hexagonal Cs$_3$OCl in P6$_3$/mmc | SevenNet-l3i5 (machine-learned potential) | E$_{form}$: -1.4 eV atom⁻¹
ZrCuSiAs in P4/nmm | r²SCAN (remark: doubtful: it includes the strain energy of another functional's geometry) | E$_{form}$: -0.7 eV atom⁻¹
orthorhombic CoNi$_2$Cu$_3$ in Pmmm | MACE-MPA-0 (machine-learned potential) | E$_{form}$: 0.0 eV atom⁻¹
PtSn4-type IrSn$_4$ | r²SCAN (remark: doubtful: it includes the strain energy of another functional's geometry) | E$_{form}$: -0.1 eV atom⁻¹